Computed values

Pt(111) (clean surface), ordered monolayer of the alcohol C12H26O (R-OH → RO* + ½ H2, R = dodecyl), packing density 3.75 molecules/nm², 1 per supercell
functional: BEEF-vdW on rev-vdW-DF2 geometries
remark: this kind of calculation missed its lab check; such changes were mostly too negative
overlayer-induced change in work function ΔW: -0.92 eV